DFT results

## ordered PbSe<sub>0.25</sub>S<sub>0.25</sub>Te<sub>0.5</sub> (P2/m)
PBEsol results
formation energy: -0.45 eV per atom

## ordered Si<sub>0.5</sub>Ge<sub>2.5</sub>P<sub>4</sub> (Pm)
r²SCAN results
formation energy: 0.21 eV per atom

## Ni<sub>2</sub>Ru<sub>3</sub>Ge<sub>2</sub>Si<sub>3</sub> (Cmmm)
PET-OMat-S (machine-learned potential) results
remark: doubtful: it includes the strain energy of another functional's geometry
formation energy: -0.36 eV per atom

## Ga<sub>3</sub>Au (Amm2)
optB86b-vdW results
remark: doubtful: it includes the strain energy of another functional's geometry
formation energy: -0.05 eV per atom

## Ti<sub>2</sub>SnSrSe<sub>6</sub> (P4/mmm)
MACE-MPA-0 (machine-learned potential) results
formation energy: -0.92 eV per atom

## TiIrCoAl (Pmmm)
PET-OMat-S (machine-learned potential) results
formation energy: -0.73 eV per atom

## Na2LiGa3S3Se3 (P31m), P31m order with 33% unlike pairs
SevenNet-l3i5 (machine-learned potential) results
formation energy: -0.77 eV per atom

## GeBiSbTe4 (No. 12)
PET-OMat-S (machine-learned potential) results
formation energy: 0.00 eV per atom

## SiZrSnS<sub>6</sub> (P3m1)
SCAN results
remark: doubtful: it includes the strain energy of another functional's geometry
formation energy: -0.48 eV per atom

## ordered Ta<sub>1.5</sub>Nb<sub>0.5</sub>C (P2/m)
MACE-MPA-0 (machine-learned potential) results
formation energy: -0.61 eV per atom

## SnAgCa<sub>2</sub> (Amm2)
LAK results
remark: doubtful: it includes the strain energy of another functional's geometry
formation energy: -0.36 eV per atom

## VNbO<sub>4</sub> (P2/m)
PBE results
remark: not the ground state
formation energy: -2.47 eV per atom

## Bi<sub>3</sub>Ba (Pm-3m)
PW91 results
formation energy: -0.55 eV per atom

## VMo<sub>2</sub>WSe<sub>8</sub> (Pm)
r2SCAN+D3(BJ) results
formation energy: -0.62 eV per atom

## Ta2Mo2Co11Ni (Amm2)
PBEsol results
formation energy: -0.19 eV per atom

## TiSnTaS6 (P3m1)
r²SCAN results
remark: doubtful: it includes the strain energy of another functional's geometry
formation energy: -1.05 eV per atom

## NiPdGe (P4/nmm)
SevenNet-l3i5 (machine-learned potential) results
formation energy: -0.47 eV per atom

## AgMo (P4/mmm)
PET-OMat-S (machine-learned potential) results
formation energy: 0.50 eV per atom

## BaPbTi2O6 (I4mm)
MACE-MPA-0 (machine-learned potential) results
remark: doubtful: it relaxed to a cell whose proportions differ from the given one's by over 8%
formation energy: -2.85 eV per atom

## MnAl<sub>2</sub> (Fm-3m)
PET-OMat-S (machine-learned potential) results
formation energy: 0.06 eV per atom

## CsKClI (R3m)
PBE results
formation energy: -1.78 eV per atom

## InLi<sub>3</sub> (Fm-3m)
PBE results
formation energy: -0.25 eV per atom

## BaSrPb2O6 (Pmma), Pmma order with 67% unlike pairs
PBEsol results
formation energy: -1.79 eV per atom

## α-quartz silica (P3<sub>1</sub>21)
AM05 results
formation energy: -2.77 eV per atom
experimental value: formation enthalpy -910.94 kJ/mol (alpha, 298 K)